DFT results

PBEsol ΔSCF on r2SCAN+rVV10 geometries predicts that a surface Ir atom (bonded to 9 Ir, and to Cl of the adsorbate; level with the adsorbate-free surface's top heavy atom; one of 4 alike) beside reacted InCl3 (split into Cl2In (on Ir) and Cl (on Ir)) on clean Ir(111) surface (coverage 0.98 per nm²) (remark: its lab check passed, but had no case like this; other products may be lower) has an Ir 4f7/2 core-electron binding energy (CEBE) from EF on a scale anchored to one measured line of 60.50 eV and an Ir 4f7/2 BE shift from the substrate signal of -0.31 eV.